Simulation summary

When NiPdSi4 (space group P4/mmm, tetragonal) is calculated with DFT-LDA (remark: doubtful: the cell and its end members may not have kept one structure), the mixing energy relative to NiSi2 and PdSi2 in the Fm-3m structure is 14.84 meV atom⁻¹.